Simulation summary

Calculations on Co replacing Ru at the coherent twin interface with (10-12) twin plane in Ru (space group No. 194) with DFT-r2SCAN (remark: not checked against measurements) yield a segregation energy at the smaller site in the fault plane (negative = bound) of -0.498 eV.
Calculations on Mg substituting for one Si atom in the top layer of the Co/Si-terminated CoSi(100) surface with r2SCAN+rVV10 on rescaled rev-vdW-DF2 geometries (remark: the same calculation in rev-vdW-DF2 missed its lab check on pure metals; the slab may have a lower magnetic state; the clean slab may be magnetic) yield an E_sub (Mg replacing Si, solid Mg and Si as references) of 0.90 eV.
Calculations on Nb_Ga in beta-Ga2O3 (minimum-energy configuration at every charge state) with DFT-HSE06 (remark: not checked against measurements) yield a ΔV_rel (q = +1, EF = EV) of 6.1 Å^3 and a relaxation volume for q = +1, EF at the CBM of 13.5 Å^3.
With PBEsol in Quantum ESPRESSO on r2SCAN+rVV10 geometries, we obtain for the short-circuited TiN(111)/wz-GaN(0001)/TiN(111) heterostructure with each electrode terminated by its Ti plane (monodomain ferroelectric 8 cation layers thick, rocksalt-structured TiN strained to be commensurate with it, sharp interfaces) (remark: not checked against measurements; the electrode is strained by up to 6.6%; carriers spilled into the film in r2SCAN+rVV10, so barriers and fields reflect a pinned band edge, not the interface) an internal electric field along the film normal (positive along the polarization) of 3.1 MV/cm.